DFT results

Q: What does PBEsol ΔSCF on r2SCAN+rVV10 geometries give for a C atom (in C2H5Zn; bonded to 2 H, C and Zn) of reacted ZnEt2 (split into C2H5Zn (on O) and C2H5 (on In)) on clean amorphous InGaZnO4 surface (areal coverage of 0.86 per square nanometer) (remark: its lab check passed, but had no case like this; one small patch, and a learned potential made the glass; other products may be lower)?
A: The core-level C 1s binding energy (from the vacuum level of the adsorbate-free surface, calibrated to one measured line) is 288.94 eV.